Simulation summary

DFT (r2SCAN) gives trigonal Nb₃MoCu₂Al₆ (space group P3m1, No. 156) an average DOS within approximately ±0.4 eV of the Fermi level of 0.308 states/eV per atom. DFT (LDA) gives Mn2Au5Si (space group Pbam) an average DOS within approximately ±0.4 eV of the Fermi level of 0.557 states/eV per atom, a near-EF spin polarization of -43.69 % and a largest on-site spin moment of 4.079 μB. DFT (r2SCAN) predicts that TaW3Mo4Ru4Pt4 (space group Immm) (-3% biaxial strain in the (001) plane) has an average DOS within approximately ±0.4 eV of the Fermi level of 0.629 states/eV per atom and a mean in-plane normal stress in the tension-positive convention of -16.97 GPa. DFT (PBEsol) gives tetragonal V₃Te (space group I4̄2m, No. 121) an average DOS within approximately ±0.4 eV of the Fermi level of 1.044 states/eV per atom. HSE12s predicts that triclinic Zr₁₀MnW (space group P1̄, No. 2) has an average DOS within approximately ±0.4 eV of the Fermi level of 0.987 states/eV per atom. DFT (r2SCAN) predicts that monoclinic Y₈CoAg₂ (space group C2/m, No. 12) (+1.5% uniaxial strain along [001], other dimensions held) has an average DOS within approximately ±0.4 eV of the Fermi level of 0.878 states/eV per atom, a strain energy per atom of 1.599 meV/atom and a stress along the uniaxial loading direction (positive for tension) of 1.272 GPa. AM05 gives V5W3Pd4 (space group Imm2) (remark: doubtful: the average over energy may be far from the value at the Fermi level itself, and can even change the other way) an average DOS within approximately ±0.4 eV of the Fermi level of 0.848 states/eV per atom. PBEsol+SOC gives hexagonal SrMn₂Al₉ (space group P6/mmm, No. 191) an average DOS within approximately ±0.4 eV of the Fermi level of 0.487 states/eV per atom, a largest on-site spin moment of 1.392 μB and a largest orbital moment magnitude on any atom of 0.015 μB. BEEF-vdW gives monoclinic Cu₂HgGeSe₃Te (space group Cm, No. 8) an average DOS within approximately ±0.4 eV of the Fermi level of 0.152 states/eV per atom. hybrid DFT (HSE06) predicts that trigonal Nb₅WC₃N₃ (space group P3m1, No. 156) has an average DOS within approximately ±0.4 eV of the Fermi level of 0.284 states/eV per atom. DFT (PBEsol) predicts that monoclinic RhAgP₂O₈ (space group C2/m, No. 12) has an average DOS within approximately ±0.4 eV of the Fermi level of 0.511 states/eV per atom and a largest on-site spin moment of 0.000 μB. WC gives Cu3AsS4 (space group Pc) an average DOS within approximately ±0.4 eV of the Fermi level of 0.606 states/eV per atom. r2SCAN-L gives tetragonal In₉SnBi₂ (space group P4/mmm, No. 123) (-0.5% biaxial strain in the (001) plane) an average DOS within approximately ±0.4 eV of the Fermi level of 0.503 states/eV per atom. DFT (PBEsol) predicts that tetragonal Sn₂CrTe₂F₂ (space group P4̄m2, No. 115) (remark: not the ground state) has an average DOS within approximately ±0.4 eV of the Fermi level of 0.538 states/eV per atom and a largest on-site spin moment of 3.412 μB. DFT (LDA) gives orthorhombic W₆CoPtNi₄ (space group Amm2, No. 38) (-4.5% biaxial strain in the (100) plane) an average DOS within approximately ±0.4 eV of the Fermi level of 0.843 states/eV per atom. PBEsol+U+SOC predicts that GdSn3 (space group P4/mmm) (-0.5% uniaxial strain along [110]) has an average DOS within approximately ±0.4 eV of the Fermi level of 0.478 states/eV per atom, a largest on-site spin moment of 6.905 μB and a largest orbital moment magnitude on any atom of 0.005 μB. BLYP gives Hf4GaO8 (space group F-43m) (-0.5% biaxial strain in the (001) plane) an average DOS within approximately ±0.4 eV of the Fermi level of 0.232 states/eV per atom. vdW-DF2 predicts that RhSn2 (space group Pnma) (+5.4% shear strain between [001] and [100]) has an average DOS within approximately ±0.4 eV of the Fermi level of 0.484 states/eV per atom. MS-B86bl predicts that Zr3O (space group P-31c) (on the lattice of Ti3O) has an average DOS within approximately ±0.4 eV of the Fermi level of 0.453 states/eV per atom. r2SCAN+D3(BJ) predicts that C14H10N4S4 (space group C2/m) has an average DOS within approximately ±0.4 eV of the Fermi level of 0.169 states/eV per atom. GFN1-xTB (tight binding) gives trigonal ordered NbSe₀.₇₅S₁.₂₅ (space group P3m1, No. 156) (remark: doubtful: it relaxed to a cell whose proportions differ from the given one's by over 8%) an average DOS within approximately ±0.4 eV of the Fermi level of 1.005 states/eV per atom. rSCAN gives tetragonal V₃As₂ (space group P4/m, No. 83) (remark: doubtful) an average DOS within approximately ±0.4 eV of the Fermi level of 0.613 states/eV per atom, a near-EF spin polarization of 10.38 % and a largest on-site spin moment of 1.934 μB. DFT (PBEsol) predicts that monoclinic Nb₁₀V (space group C2/m, No. 12) has an average DOS within approximately ±0.4 eV of the Fermi level of 1.418 states/eV per atom. TM predicts that tetragonal Y₁₂AlSn₃ (space group P4/mmm, No. 123) (+2.25% shear strain between [110] and [001]) has an average DOS within approximately ±0.4 eV of the Fermi level of 1.314 states/eV per atom. BEEF-vdW predicts that triclinic C₁₂H₁₆Cl₂AuN₄O₂ (space group P1̄, No. 2) (at 8 GPa) (remark: doubtful: the average over energy may be far from the value at the Fermi level itself, and can even change the other way) has an average DOS within approximately ±0.4 eV of the Fermi level of 0.072 states/eV per atom. MS1 gives triclinic C₁₂H₄At₄Se₂S₄ (space group P1̄, No. 2) an average DOS within approximately ±0.4 eV of the Fermi level of 0.228 states/eV per atom. BEEF-vdW gives orthorhombic Ti₅Co₆Cu (space group Immm, No. 71) an average DOS within approximately ±0.4 eV of the Fermi level of 0.940 states/eV per atom. DFT (PBEsol) gives orthorhombic Sr₆ZnAl (space group Fmmm, No. 69) an average DOS within approximately ±0.4 eV of the Fermi level of 0.989 states/eV per atom. PBEsol+SOC gives monoclinic Ta₂MoAl₇Co (space group Cm, No. 8) an average DOS within approximately ±0.4 eV of the Fermi level of 0.439 states/eV per atom. DFT (LDA) predicts that Au9InSn2 (space group P-6m2) (+3% biaxial strain in the (0001) plane, other dimensions held) has an average DOS within approximately ±0.4 eV of the Fermi level of 0.361 states/eV per atom. r2SCAN-L predicts that monoclinic Nb₄CoPt₃Al₄ (space group Pm, No. 6) (-2.4% uniaxial strain along [010]) has an average DOS within approximately ±0.4 eV of the Fermi level of 0.597 states/eV per atom. DFT (r2SCAN) predicts that MnPd4 (space group P-1) has an average DOS within approximately ±0.4 eV of the Fermi level of 0.974 states/eV per atom and a largest on-site spin moment of 4.187 μB.